First-principles data

## W2CO2 in P6_3/mmc, hexagonal, (0001)-oriented surface
r2SCAN results
workfunction: 6.80 eV